First-principles data

Task: estimate the harmonic transition-state theory on r2SCAN+rVV10//rev-vdW-DF2 result for the reaction O2* → 2 O* on Rh(111) precovered with 6.0 CO per nm² (1.01 nm² cell) (remark: the same calculation in rev-vdW-DF2 missed its lab check on clean surfaces' barriers; the slab's lower magnetic state isn't used).
Answer: log10 of the forward rate constant in s⁻¹ (200 °C) 10.6, log10 of the forward rate constant in s⁻¹ (300 °C) 11.0, log10 of the forward rate constant in s⁻¹ (400 °C) 11.3 and log10 of the backward rate constant in s⁻¹ (300 °C, per site at unit coverages) -9.9

Q: What does PBEsol give for substitutional Cl at the Al site of the Σ5 (210)[001] symmetric tilt grain boundary in CsCl-type NiAl (one impurity atom per 0.73 nm²) (remark: not checked against measurements)?
A: The segregation energy from a substitutional site in bulk NiAl (negative if bound) (most stable site) is -1.83 eV.

Task: estimate the r2SCAN + T-matrix and Boltzmann transport result for N on O's site in wurtzite ZnO (P63mc) (charge -1, no free-carrier scattering, 1e20 defects/cm³) (remark: this method missed its lab check on dopants that give free carriers; the defect's scattering is probably a little low).
Answer: lattice thermal conductivity at 300 K (perpendicular to c) 44.0 W/(m K) and lattice thermal conductivity at 300 K (along c) 48.0 W/(m K)

Task: estimate the RPBE on r2SCAN geometries result for Ge_Si in TaSi2 (tantalum disilicide) (P6222) (remark: not checked against measurements).
Answer: solution energy (against bulk Ge and bulk Si) 0.53 eV

Task: estimate the harmonic transition-state theory on RPBE//rev-vdW-DF2 result for CH3N(CH2)CH3* + O* -> CH3N(CH)CH3* + OH* on Ru (0001).
Answer: log10 of the forward rate constant in s⁻¹ (200 °C, per site at unit coverages) -1.1, log10 of the forward rate constant in s⁻¹ (300 °C, per site at unit coverages) 1.4, log10 of the forward rate constant in s⁻¹ (400 °C, per site at unit coverages) 3.2 and log10 of the backward rate constant in s⁻¹ (300 °C, per site at unit coverages) 4.6

Q: What does r2SCAN give for a Ga atom (bonded to 4 O; 3.48 Å from the defect) at interstitial H (charge +1; as a hydroxyl; nearest metals In at 2.7 Å, Ga at 2.7 Å, In at 2.8 Å, In at 2.8 Å and Ga at 3.2 Å) in amorphous In-Ga-Zn oxide (In:Ga:Zn = 4:2:3) (remark: such values missed their lab check; a learned potential made the glass)?
A: The quadrupole coupling C_Q of ⁷¹Ga is 14.7 MHz and the field-gradient asymmetry η is 0.85.

Task: estimate the HSE06 result for P_Se in GeAsSe (Pnna) (using elemental reference phases for the atomic chemical potentials) (remark: not checked against measurements).
Answer: formation energy with Fermi level in mid gap 1.60 eV, most stable charge with Fermi level in mid gap -1 e, formation energy with Fermi level at valence band top (charge +1) 0.79 eV, formation energy with Fermi level at valence band top (charge 0) 1.62 eV and formation energy with Fermi level at valence band top (charge -1) 2.76 eV

Q: What does rev-vdW-DF2 give for CHCHCC on the Si-terminated (111) surface of CoSi2?
A: The net Bader charge on the adsorbate is -2.13 e, the work function change on adsorption (one adsorbate per 1.12 nm²) is -0.40 eV and the highest harmonic wavenumber of the adsorbate is 3062 cm-1.

Task: estimate the r2SCAN result for an In atom (bonded to 5 O and 1 H; to 5 O without the defect; 2.12 Å from the defect) at an O vacancy holding one H (charge +1; as H on metal; the missing O was bonded to 2 In and 2 Zn; nearest metals Zn at 2.0 Å, Zn at 2.1 Å, In at 2.1 Å, In at 2.4 Å and Zn at 3.4 Å) in a-InZnO (In:Zn = 1:2) (remark: such values missed their lab check, which had only other elements; a learned potential made the glass; the sign means little, as η is near 1).
Answer: quadrupole coupling C_Q of ¹¹⁵In -194 MHz and field-gradient asymmetry η 0.96

Task: estimate the r2SCAN result for the Si_N-B_Si associate in β-silicon nitride (P63/m) (minimum-energy configuration at every charge state) (remark: the supercell may bias an open shell's anisotropy; not checked against measurements).
Answer: lowest principal value of the elastic dipole (positive if it expands the crystal) (charge +1, Fermi level at the valence band top) -11.3 eV, middle principal value of the elastic dipole (positive if it expands the crystal) (charge +1, Fermi level at the valence band top) 18.3 eV and highest principal value of the elastic dipole (positive if it expands the crystal) (charge +1, Fermi level at the valence band top) 22.0 eV

Q: What does r2SCAN give for an In atom (neighbours O at 2.06, 2.09, 2.17, 2.17 and 2.46 Å; nearest metal Ga at 3.11 Å; 3.68 Å from the defect) at an O vacancy holding one H (charge 0; as H on metal; the missing O was bonded to 2 In and 1 Ga; nearest metals In at 1.9 Å, In at 2.0 Å, Ga at 2.7 Å, In at 3.4 Å and In at 3.6 Å) in a-InGaO (In:Ga = 2:1) (remark: not checked against measurements; a learned potential made the glass; it may ionize in a larger cell; this method's Ga and In couplings were 30 to 70% too small in two measured radicals; the isotropic part lacks core polarization; this form is never the stable one in HSE06)?
A: The isotropic ¹¹⁵In hyperfine coupling is 216 MHz, the principal ¹¹⁵In hyperfine value (smallest in size) is 191 MHz, the principal ¹¹⁵In hyperfine value (middle in size) is 197 MHz and the principal ¹¹⁵In hyperfine value (largest in size) is 260 MHz.

Task: estimate the scalar-relativistic PBE0 result for a free pair of neutral silver and thallium atoms (head-on approach along the lowest potential curve found, at the stated c.m. energy) (remark: not checked against measurements).
Answer: distance of closest approach (at 300 eV) 1.015 Å, distance of closest approach (at 1000 eV) 0.759 Å and distance of closest approach (at 3000 eV) 0.558 Å